Simulation summary

Within ωB97M-V/SMD//B3LYP-D4 with no outer waters, [Ni(C2H3N3)2(H2O)4]²⁺ in aqueous solution (octahedral, triplet, ligand bound by 2 ring N, protonated at ring N ×2; ligand, in any protonation state: 1,2,4-triazole) is found to have a Wiberg bond order from Ni to the ligand's ring N of 0.22 and a Wiberg bond order from Ni to water of 0.15. aqueous [Ni(C3H3NS)(H2O)5]²⁺ (octahedral, triplet, ligand bound by 1 ring N; ligand, in any protonation state: thiazole) was studied in ωB97M-V/SMD//B3LYP-D4 with no outer waters, where its Wiberg bond order from Ni to the ligand's ring N equals 0.23, its lowest Wiberg bond order from Ni to water equals 0.15 and its highest Wiberg bond order from Ni to water equals 0.16.